First-principles data

Compound & Symmetry & Case & Method & Remark & Calculated E_gap [eV] & measured \\
\hline
AuRhSb2Ta12 & Pmm2 & biaxial ε_∥ = +0.8%, (001) plane & DFT-LDA & - & 0.00 & - \\
Li3N & P6/mmm & +2% biaxial strain in the (0001) plane & GGA-PBEsol & - & 1.04 & unstrained Li3N (P6/mmm): band gap 2.2 eV (300 K) \\
ClSbSe & C2 & - & HISS+SOC & - & 0.84 & - \\
Ba2FeO6Pb & Fm-3m & P = 12 GPa & HSE & not the ground state & 0.00 & - \\
AlIn3P2Sb2 & P3m1 & in the unit cell of In3AlAs2Sb2 & MS0 & - & 0.00 & - \\
Ag2Au3BaMg & C2 & - & HSE & - & 0.00 & - \\
Mg4SSe6Sn4Te & Cm & - & HSE & - & 1.03 & - \\
Ce2HfN2S2 & I4/mmm & - & r²SCAN & - & 0.00 & - \\
H2TeNF5 & P21 & - & QSGW & - & 7.71 & - \\
CO2-III & Cmce & P = 0.5 GPa & HSE06+D3 & - & 8.37 & - \\
Ni2PtSi & I-4m2 & - & r²SCAN & - & 0.00 & - \\
AgAu2CoIn2 & R3m & in the unit cell of PdAu2AgIn2 & PBEsol+DMFT & - & 0.00 & - \\
CuGaV2 & Ama2 & - & r²SCAN & - & 0.00 & - \\
ZnIn2Te4 & - & sheet & GGA-PBEsol & - & 0.00 & - \\
Ga6AlPSb6 & Imm2 & -3% biaxial strain in the (001) plane, other dimensions held & HSE & - & 0.95 & - \\
C6H6Cl6FeO9Ru2 & P-1 & at 1.5 GPa & optB88-vdW & - & 0.47 & - \\